Simulation summary

| Formula | Space group | Functional | Formation energy from the elements [eV atom⁻¹] |
|---|---|---|---|
| Ni$_3$InGa$_2$ | P6/mmm, #191 | r²SCAN | -0.32 |
| Li$_2$Ca$_2$SiTe | Pmc2$_1$, #26 | r²SCAN+rVV10 | -0.89 |